Simulation summary

compound	space group	theory	result
orthorhombic AgPd₁₄Ni	Amm2, orthorhombic	DFT (r2SCAN)	orbital-resolved DOS at E_F for Ni 3d (eV⁻¹ per Ni atom) 1.00; orbital-resolved DOS at E_F for Pd 4d (eV⁻¹ per Pd atom) 1.00; orbital-resolved DOS at E_F for Ag 4d (eV⁻¹ per Ag atom) 0.11
Zr2CoNi9	P4/mmm	DFT (r2SCAN)	orbital-resolved DOS at E_F for Zr 4d (eV⁻¹ per Zr atom) 0.19; orbital-resolved DOS at E_F for Co 3d (eV⁻¹ per Co atom) 2.09; orbital-resolved DOS at E_F for Ni 3d (eV⁻¹ per Ni atom) 0.65
orthorhombic AuSb₂P	Pmm2, orthorhombic	DFT (r2SCAN)	orbital-resolved DOS at E_F for Au 5d (eV⁻¹ per Au atom) 0.11; orbital-resolved DOS at E_F for Sb 5s (eV⁻¹ per Sb atom) 0.039; orbital-resolved DOS at E_F for Sb 5p (eV⁻¹ per Sb atom) 0.34; orbital-resolved DOS at E_F for P 3p (eV⁻¹ per P atom) 0.14
tetragonal AlGa₂AgY	I4̄m2, tetragonal	DFT (r2SCAN)	orbital-resolved DOS at E_F for Y 4d (eV⁻¹ per Y atom) 0.42; orbital-resolved DOS at E_F for Ag 4d (eV⁻¹ per Ag atom) 0.042; orbital-resolved DOS at E_F for Ga 4s (eV⁻¹ per Ga atom) 0.011; orbital-resolved DOS at E_F for Ga 4p (eV⁻¹ per Ga atom) 0.15; orbital-resolved DOS at E_F for Al 3p (eV⁻¹ per Al atom) 0.11
tetragonal Rh₂Mg₂Ca	P4/mbm, tetragonal	DFT (r2SCAN)	orbital-resolved DOS at E_F for Ca 3d (eV⁻¹ per Ca atom) 0.22; orbital-resolved DOS at E_F for Rh 4d (eV⁻¹ per Rh atom) 0.28
tetragonal Ag₂CaSr₂	P4/mbm, tetragonal	DFT (r2SCAN)	orbital-resolved DOS at E_F for Sr 4d (eV⁻¹ per Sr atom) 0.75; orbital-resolved DOS at E_F for Ca 3d (eV⁻¹ per Ca atom) 0.76; orbital-resolved DOS at E_F for Ag 4d (eV⁻¹ per Ag atom) 0.031
Zr2V3Pt	P63/mmc	DFT (r2SCAN)	orbital-resolved DOS at E_F for Zr 4d (eV⁻¹ per Zr atom) 0.55; orbital-resolved DOS at E_F for V 3d (eV⁻¹ per V atom) 0.85; orbital-resolved DOS at E_F for Pt 5d (eV⁻¹ per Pt atom) 0.23
Sc3Hf2Si4	P41212	DFT (r2SCAN)	orbital-resolved DOS at E_F for Sc 3d (eV⁻¹ per Sc atom) 0.85; orbital-resolved DOS at E_F for Hf 5d (eV⁻¹ per Hf atom) 0.99; orbital-resolved DOS at E_F for Si 3p (eV⁻¹ per Si atom) 0.13
orthorhombic SnHfCuS₃	Pmma, orthorhombic	r2SCAN+rVV10	orbital-resolved DOS at E_F for Cu 3d (eV⁻¹ per Cu atom) 0.032; orbital-resolved DOS at E_F for Hf 5d (eV⁻¹ per Hf atom) 0.58; orbital-resolved DOS at E_F for Sn 5s (eV⁻¹ per Sn atom) 0.028; orbital-resolved DOS at E_F for Sn 5p (eV⁻¹ per Sn atom) 0.43; orbital-resolved DOS at E_F for S 3p (eV⁻¹ per S atom) 0.040
tetragonal Bi₃Pd₄SrBa₂	P4̄m2, tetragonal	r2SCAN+rVV10	orbital-resolved DOS at E_F for Ba 5d (eV⁻¹ per Ba atom) 0.44; orbital-resolved DOS at E_F for Sr 4d (eV⁻¹ per Sr atom) 0.22; orbital-resolved DOS at E_F for Pd 4d (eV⁻¹ per Pd atom) 0.29; orbital-resolved DOS at E_F for Bi 6s (eV⁻¹ per Bi atom) 0.040; orbital-resolved DOS at E_F for Bi 6p (eV⁻¹ per Bi atom) 0.56
hexagonal SnAuGd	P6₃mc, hexagonal	DFT (r2SCAN)	orbital-resolved DOS at E_F for Gd 5d (eV⁻¹ per Gd atom) 0.21; orbital-resolved DOS at E_F for Gd 4f (eV⁻¹ per Gd atom) 0.015; orbital-resolved DOS at E_F for Au 5d (eV⁻¹ per Au atom) 0.029; orbital-resolved DOS at E_F for Sn 5s (eV⁻¹ per Sn atom) 0.003; orbital-resolved DOS at E_F for Sn 5p (eV⁻¹ per Sn atom) 0.074
κ-Mo₄Hf₉Si	-	DFT (r2SCAN)	orbital-resolved DOS at E_F for Hf 5d (eV⁻¹ per Hf atom) 0.55; orbital-resolved DOS at E_F for Mo 4d (eV⁻¹ per Mo atom) 0.54; orbital-resolved DOS at E_F for Si 3p (eV⁻¹ per Si atom) 0.21
tetragonal ZnMnLa₂N	P4/mmm, tetragonal	DFT (r2SCAN)	orbital-resolved DOS at E_F for La 5d (eV⁻¹ per La atom) 0.38; orbital-resolved DOS at E_F for La 4f (eV⁻¹ per La atom) 0.062; orbital-resolved DOS at E_F for Mn 3d (eV⁻¹ per Mn atom) 0.19; orbital-resolved DOS at E_F for Zn 3d (eV⁻¹ per Zn atom) 0.007; orbital-resolved DOS at E_F for N 2p (eV⁻¹ per N atom) 0.038
hexagonal NiTi₅Sb₃	P6₃/mcm, hexagonal	DFT (r2SCAN)	orbital-resolved DOS at E_F for Ti 3d (eV⁻¹ per Ti atom) 0.91; orbital-resolved DOS at E_F for Ni 3d (eV⁻¹ per Ni atom) 0.52; orbital-resolved DOS at E_F for Sb 5s (eV⁻¹ per Sb atom) 0.009; orbital-resolved DOS at E_F for Sb 5p (eV⁻¹ per Sb atom) 0.077
rhombohedral Sc₈Ge₃PTe₄	R3̄m, rhombohedral	DFT (r2SCAN)	orbital-resolved DOS at E_F for Sc 3d (eV⁻¹ per Sc atom) 0.34; orbital-resolved DOS at E_F for Ge 4s (eV⁻¹ per Ge atom) 0.001; orbital-resolved DOS at E_F for Ge 4p (eV⁻¹ per Ge atom) 0.075; orbital-resolved DOS at E_F for P 3p (eV⁻¹ per P atom) 0.030; orbital-resolved DOS at E_F for Te 5s (eV⁻¹ per Te atom) 0.001; orbital-resolved DOS at E_F for Te 5p (eV⁻¹ per Te atom) 0.052
CaMnFeSi2	I-4m2	DFT (r2SCAN)	orbital-resolved DOS at E_F for Ca 3d (eV⁻¹ per Ca atom) 0.21; orbital-resolved DOS at E_F for Mn 3d (eV⁻¹ per Mn atom) 0.58; orbital-resolved DOS at E_F for Fe 3d (eV⁻¹ per Fe atom) 0.82; orbital-resolved DOS at E_F for Si 3p (eV⁻¹ per Si atom) 0.22
orthorhombic Co₄Hf₂ScSi₄	Immm, orthorhombic	DFT (r2SCAN)	orbital-resolved DOS at E_F for Sc 3d (eV⁻¹ per Sc atom) 0.45; orbital-resolved DOS at E_F for Hf 5d (eV⁻¹ per Hf atom) 0.33; orbital-resolved DOS at E_F for Co 3d (eV⁻¹ per Co atom) 0.67; orbital-resolved DOS at E_F for Si 3p (eV⁻¹ per Si atom) 0.20
hexagonal Rh₃Th₇	P6₃mc, hexagonal	DFT (r2SCAN)	orbital-resolved DOS at E_F for Th 6d (eV⁻¹ per Th atom) 0.90; orbital-resolved DOS at E_F for Th 5f (eV⁻¹ per Th atom) 0.30; orbital-resolved DOS at E_F for Rh 4d (eV⁻¹ per Rh atom) 0.26
monoclinic Zn₂Pt₅Pd₄	C2/m, monoclinic	DFT (r2SCAN)	orbital-resolved DOS at E_F for Pd 4d (eV⁻¹ per Pd atom) 1.07; orbital-resolved DOS at E_F for Pt 5d (eV⁻¹ per Pt atom) 1.38; orbital-resolved DOS at E_F for Zn 3d (eV⁻¹ per Zn atom) 0.009
orthorhombic ZnIr₆Hf₅	Immm, orthorhombic	DFT (r2SCAN)	orbital-resolved DOS at E_F for Hf 5d (eV⁻¹ per Hf atom) 0.49; orbital-resolved DOS at E_F for Ir 5d (eV⁻¹ per Ir atom) 0.26; orbital-resolved DOS at E_F for Zn 3d (eV⁻¹ per Zn atom) 0.008
La2AuZn3Al4	P-4m2	DFT (r2SCAN)	orbital-resolved DOS at E_F for La 5d (eV⁻¹ per La atom) 0.68; orbital-resolved DOS at E_F for La 4f (eV⁻¹ per La atom) 0.071; orbital-resolved DOS at E_F for Au 5d (eV⁻¹ per Au atom) 0.091; orbital-resolved DOS at E_F for Zn 3d (eV⁻¹ per Zn atom) 0.012; orbital-resolved DOS at E_F for Al 3p (eV⁻¹ per Al atom) 0.29
orthorhombic AgPd₄Mg	Cmmm, orthorhombic	DFT (r2SCAN)	orbital-resolved DOS at E_F for Pd 4d (eV⁻¹ per Pd atom) 0.50; orbital-resolved DOS at E_F for Ag 4d (eV⁻¹ per Ag atom) 0.047
CaTi2N3	Immm	DFT (r2SCAN)	orbital-resolved DOS at E_F for Ca 3d (eV⁻¹ per Ca atom) 0.38; orbital-resolved DOS at E_F for Ti 3d (eV⁻¹ per Ti atom) 0.93; orbital-resolved DOS at E_F for N 2p (eV⁻¹ per N atom) 0.055
Ni4Pd2Pt3	C2/m	DFT (r2SCAN)	orbital-resolved DOS at E_F for Ni 3d (eV⁻¹ per Ni atom) 1.44; orbital-resolved DOS at E_F for Pd 4d (eV⁻¹ per Pd atom) 0.65; orbital-resolved DOS at E_F for Pt 5d (eV⁻¹ per Pt atom) 0.72